Computed values

one N atom replacing one O atom in amorphous In-Ga-Zn oxide (In:Ga:Zn atomic ratio 1:4:1), at an O site originally bonded to Ga at 1.83 Å, Ga at 1.87 Å, Ga at 1.97 Å, Fermi level at the conduction band minimum, against ½N2 and ½O2 by HSE06 (relaxed in HSE06) (remark: a learned potential made the glass; not checked against measurements, and a related check on crystals missed; one site in one model) -> defect formation energy E^f[X^q] for q = +1 6.19 eV, defect formation energy E^f[X^q] for q = 0 4.88 eV, defect formation energy E^f[X^q] for q = -1 3.50 eV
LaF3(0001) surface, ligand transfer F* + SiCl4 → Cl* + SiFCl3, which hands Cl to a top La atom (originally bonded to 9 F; already with 2 Cl in place of as many F), 1.33 nm² cell by r2SCAN+rVV10 (remark: other bonds change too) -> d(Cl–La) of the new bond in the product 2.91 Å